DFT results

r2SCAN+rVV10 predicts that the reaction O-H* + HfCp(NMe2)3 → O-Hf(C5H5)(NMe2)2* + HNMe2 (HfCp(NMe2)3 = (cyclopentadienyl)tris(dimethylamido)hafnium) at a full inhibitor layer of octylphosphonic acid (bound by OctPO3H2 + OH* → PC8H17O3* + H* + H2O; 5.0 per nm²) on amorphous HfO2 with 6.7 OH per nm² (1.19 nm² cell) (remark: not checked against measurements; a structure isn't fully relaxed; from a constrained structure, not a true saddle; one patch of a glass that a learned potential made; the reference layer relaxed to a lower form) has an apparent barrier (transition state vs. separated reactants) of 17.00 eV, an E_a from the adsorbed state of 17.64 eV and a ΔE_TS = E_TS(with inhibitor) − E_TS(without inhibitor), best site on each surface of 18.74 eV.
transition-state theory on optB88-vdW//r2SCAN+rVV10 predicts that the reaction Mo(CO)6 → Mo(CO)5* + CO* at a full inhibitor layer of 1-octanethiol (bound by OctSH → C8H17S* + ½ H2; 6.1 per nm²) on bare tungsten(110) (1.48 nm² surface unit cell, gas-phase pressure of 10 Pa) (remark: not checked against measurements; from a constrained structure, not a true saddle; the final products' energy is unknown; the inhibitors move aside, over an unknown barrier; the top may be a constrained point on the way into the layer; with estimated vibrations) has a lg(r_net / s⁻¹) per site, competing pathways excluded, T = 150 °C of -67.7, a lg(r_net / s⁻¹) per site, competing pathways excluded, T = 250 °C of -55.3 and a lg(r_net / s⁻¹) per site, competing pathways excluded, T = 350 °C of -46.8.
optB88-vdW//r2SCAN+rVV10 predicts that the reaction [C6H6N]H* + Hf(NMe2)4 → [C6H6N]Hf(NMe2)3* + HNMe2 (Hf(NMe2)4 = tetrakis(dimethylamido)hafnium) at a full inhibitor layer of aniline (bound by aniline → aniline*; 0.9 per nm²) on a-Al2O3 (F coverage: 7.2 nm⁻²) (lateral cell area: 1.11 nm²) (remark: not checked against measurements; an unconfirmed saddle; one patch of a glass that a learned potential made; the slab has a lower form) has an apparent barrier (transition state vs. separated reactants) of -1.20 eV and an E_a from the adsorbed state of 0.48 eV.
rev-vdW-DF2//r2SCAN+rVV10 gives the reaction O-H* + Ru(PhEt)(Et-chd) → O-Ru(PhEt)(Et-chd·H)* (Ru(PhEt)(Et-chd) = (1-ethyl-1,4-cyclohexadiene)(ethylbenzene)ruthenium) on α-cristobalite SiO2(101) with 4.9 single silanols per nm² (1.63 nm² cell) (remark: not checked against measurements) an adsorbed-product state energy with respect to the isolated reactants of -0.40 eV.
optB88-vdW//r2SCAN+rVV10 predicts that the reaction [CH3S]* + MoO2Cl2 → Cl* + [CH3S]MoO2Cl at a full inhibitor layer of methanethiol (bound by MeSH → CH3S* + ½ H2; 6.2 per nm²) on clean TiN(100) (lateral cell area: 1.78 nm²) (remark: not checked against measurements; other bonds change too) has an adsorbed-product state energy with respect to the isolated reactants of -0.51 eV and an overall energy change of reaction from isolated reactants to isolated products of 0.23 eV.
transition-state theory on optB88-vdW//r2SCAN+rVV10 predicts that the reaction HfCl4 → HfCl3* + Cl* at a full inhibitor layer of (dimethylamino)dimethyl(octyl)silane (bound by SiMe2(nOct)(NMe2) → SiC12H28N* + ½ H2; 1.9 per nm²), less one molecule per cell, on bare Ru(0001) (1.57 nm² cell, gas at 10 Pa) (remark: not checked against measurements; from a constrained structure, not a true saddle; the inhibitors move aside, over an unknown barrier; the rate leaves out the wait in a deeper state, so may be far too fast; the reference layer relaxed to a lower form; the top may be a constrained point on the way into the layer; with estimated vibrations) has a lg(r_net / s⁻¹) per site, competing pathways excluded, T = 150 °C of 4.2, a lg(r_net / s⁻¹) per site, competing pathways excluded, T = 250 °C of 4.1 and a lg(r_net / s⁻¹) per site, competing pathways excluded, T = 350 °C of 3.9.
rev-vdW-DF2//r2SCAN+rVV10 gives the reaction Ru(tmm)(CO)3 → Ru(tmm)(CO)2* + CO* (Ru(tmm)(CO)3 = tricarbonyl(trimethylenemethane)ruthenium) at a full inhibitor layer of HCOOH (bound by HCOOH → CHO2* + ½ H2; 6.7 per nm²) on bare copper(111) (lateral cell area: 1.48 nm²) (remark: not checked against measurements; the inhibitors move aside, over an unknown barrier) an adsorbed-product state energy with respect to the isolated reactants of 0.96 eV.